Simulation summary

HSE06 gives the neutral Ga_Au defect in Y₃Au₂Ga (P4/mmm) (relative to the pure elements, supercell of 24 atoms) (remark: doubtful: it includes the strain energy of another functional's geometry) a formation energy E_f of 0.49 eV.
PBEsol predicts that the neutral Pd_Bi defect (4-fold site) in Sr₂Pd₄GeBi₃ (P4̄m2) (relative to the pure elements, supercell of 30 atoms) has a formation energy E_f of 0.61 eV.
PET-OMat-S (machine-learned potential) predicts that the neutral Zn_Ti defect in HfTi₂Zn₃ (P4/mmm) (relative to the pure elements, supercell of 24 atoms) has a formation energy E_f of 0.36 eV.
r²SCAN+SOC predicts that the neutral V_Pd defect in PdAu₃Ag₅Sn₃ (P3m1) (relative to the pure elements, supercell of 48 atoms) (remark: doubtful: it includes the strain energy of another functional's geometry) has a formation energy E_f of 1.03 eV.